First-principles data

With DFT-PBEsol, we obtain for AuRh2Mg8(001) in C2/m (film thickness 6.2 Å) an electronic density of states near the Fermi level (within about 0.2 eV) of 0.494 states/eV per atom.

Calculations on Al5Cu3NiCo(110) in P4mm (film thickness 8.2 Å) with DFT (LDA) yield an electronic density of states near the Fermi level (within about 0.2 eV) of 0.428 states/eV per atom and a largest single-site spin moment (m_max) of 0.000 Bohr magnetons.

With r2SCAN+SOC, we obtain for Sn2Pd4YMg in R-3m an electronic density of states near the Fermi level (within about 0.2 eV) of 0.390 states/eV per atom.

Calculations on a (10-10)-oriented film of Cd2Pr (~9 Å thick, outermost Cd replaced by Pb) with DFT (LDA) yield an electronic density of states near the Fermi level (within about 0.2 eV) of 3.149 states/eV per atom, a spin polarization around the Fermi energy of 85.37 % and a largest single-site spin moment (m_max) of 2.267 Bohr magnetons.

Calculations on Ni3CoFe(100) in I4mm (film thickness 3.7 Å) with DFT-r2SCAN yield an electronic density of states near the Fermi level (within about 0.2 eV) of 0.880 states/eV per atom, a spin polarization around the Fermi energy of -68.74 % and a largest single-site spin moment (m_max) of 3.099 Bohr magnetons.

With DFT-HSE06, we obtain for the (110) surface of ZrPtPdIn in F-43m (6.9 Å film) an electronic density of states near the Fermi level (within about 0.2 eV) of 0.380 states/eV per atom.

With optB88-vdW, we obtain for PdIrSi2(010) in P21/m (film thickness 10.5 Å) an electronic density of states near the Fermi level (within about 0.2 eV) of 0.377 states/eV per atom.

With DFT-r2SCAN, we obtain for the (001) surface of ScRu4Sn6 in I-42m (14.6 Å film) an electronic density of states near the Fermi level (within about 0.2 eV) of 0.463 states/eV per atom.

With DFT-HSE06, we obtain for HfBe2(11-20) in P6/mmm (film thickness 3.8 Å) an electronic density of states near the Fermi level (within about 0.2 eV) of 0.602 states/eV per atom.

With DFT-r2SCAN, we obtain for the (110) surface of CaYAuAg in F-43m (7.6 Å film) (remark: doubtful) an electronic density of states near the Fermi level (within about 0.2 eV) of 0.739 states/eV per atom.

With DFT-PBEsol, we obtain for Rh5ZrSc4(101) in P4/mmm (film thickness 12.4 Å) an electronic density of states near the Fermi level (within about 0.2 eV) of 0.694 states/eV per atom.

With r2SCAN+SOC, we obtain for PdPtMg4Ge2(11-20) in P-6m2 (film thickness 6.6 Å) an electronic density of states near the Fermi level (within about 0.2 eV) of 0.423 states/eV per atom.

With DFT-r2SCAN, we obtain for TaB2 in I41/amd an electronic density of states near the Fermi level (within about 0.2 eV) of 0.290 states/eV per atom.

Calculations on Ni3La2 in Cmce with vdW-DF yield an electronic density of states near the Fermi level (within about 0.2 eV) of 0.867 states/eV per atom.

Calculations on WSnS2Se2 in Cm with HISS yield an electronic density of states near the Fermi level (within about 0.2 eV) of 0.244 states/eV per atom.

With WC, we obtain for AuV2S4(100) in Imm2 (film thickness 4.7 Å) an electronic density of states near the Fermi level (within about 0.2 eV) of 0.687 states/eV per atom.

With DFT-r2SCAN, we obtain for Ga3IrMg3Ge2 in P-62m an electronic density of states near the Fermi level (within about 0.2 eV) of 0.364 states/eV per atom.

Calculations on SnRh3(100) in I4/mmm (film thickness 4.0 Å) with WC yield an electronic density of states near the Fermi level (within about 0.2 eV) of 1.635 states/eV per atom.

Calculations on a (101)-oriented film of TiHfSi (film thickness ~10 Å, plane indexed on the ordered lattice, V replacing the outermost Ti atoms) with DFT-r2SCAN (remark: doubtful) yield an electronic density of states near the Fermi level (within about 0.2 eV) of 0.669 states/eV per atom, a spin polarization around the Fermi energy of 4.98 % and a largest single-site spin moment (m_max) of 2.255 Bohr magnetons.

Calculations on Al2Cr(001) in I41/amd (film thickness 11.5 Å) with HISS yield an electronic density of states near the Fermi level (within about 0.2 eV) of 0.286 states/eV per atom, a spin polarization around the Fermi energy of -40.49 % and a largest single-site spin moment (m_max) of 3.924 Bohr magnetons.

Calculations on Ir5Mo4V(110) in P4/mmm (film thickness 5.8 Å) with DFT-HSE06 yield an electronic density of states near the Fermi level (within about 0.2 eV) of 0.759 states/eV per atom.

With vdW-DF-cx, we obtain for Al2CuNi3(101) in P4/mmm (film thickness 8.2 Å) an electronic density of states near the Fermi level (within about 0.2 eV) of 0.564 states/eV per atom.

With DFT-HSE06, we obtain for SnTi4C2Se(11-20) in P-6m2 (film thickness 8.0 Å) an electronic density of states near the Fermi level (within about 0.2 eV) of 0.334 states/eV per atom.

Calculations on the (11-20) surface of RuCoNi2 in P-6m2 (7.6 Å film) with DFT-r2SCAN yield an electronic density of states near the Fermi level (within about 0.2 eV) of 1.101 states/eV per atom, a spin polarization around the Fermi energy of -42.97 % and a largest single-site spin moment (m_max) of 2.177 Bohr magnetons.

Calculations on the (100) surface of MgLaSn in P4/nmm (13.8 Å film) with optB88-vdW yield an electronic density of states near the Fermi level (within about 0.2 eV) of 0.959 states/eV per atom.

With HSEsol, we obtain for Al4AuSc5(110) in P4/mmm (film thickness 4.8 Å) an electronic density of states near the Fermi level (within about 0.2 eV) of 0.635 states/eV per atom.

With DFT-HSE06, we obtain for the (100) surface of Ag4Cu in P4/nmm (8.6 Å film) an electronic density of states near the Fermi level (within about 0.2 eV) of 0.257 states/eV per atom.

With r2SCAN+rVV10, we obtain for NiIr4Ru4(110) in I4/mmm (film thickness 11.3 Å) an electronic density of states near the Fermi level (within about 0.2 eV) of 1.109 states/eV per atom.

Calculations on Ag2ScY3 in P4/mmm with HSE03 yield an electronic density of states near the Fermi level (within about 0.2 eV) of 0.873 states/eV per atom.

Calculations on VTi4N4(001) in I4/m (film thickness 8.4 Å) with DFT (LDA) yield an electronic density of states near the Fermi level (within about 0.2 eV) of 0.518 states/eV per atom.

Calculations on a (100)-oriented film of ZrPdSb2 (film thickness ~8 Å, plane indexed on the ordered lattice, Bi replacing the outermost Sb atoms) with mBEEF (remark: doubtful) yield an electronic density of states near the Fermi level (within about 0.2 eV) of 0.651 states/eV per atom.

Calculations on the (100) surface of BaIrNiAs2 in I-4m2 (8.0 Å film) with DFT-r2SCAN yield an electronic density of states near the Fermi level (within about 0.2 eV) of 0.530 states/eV per atom.